Computed values

We ran DFT-LDA on a 5-layer stack of H-MoTe2 in AbA CaC AbA BcB CaC stacking (sites lettered from the bottom, anions in capitals) (remark: not checked against measurements) and found that its interlayer distance between the facing atomic planes of layers 1 and 2 from the bottom is 3.334 Å, its interlayer distance between the facing atomic planes of layers 2 and 3 from the bottom is 3.343 Å, its interlayer distance between the facing atomic planes of layers 3 and 4 from the bottom is 3.339 Å and its interlayer distance between the facing atomic planes of layers 4 and 5 from the bottom is 3.331 Å.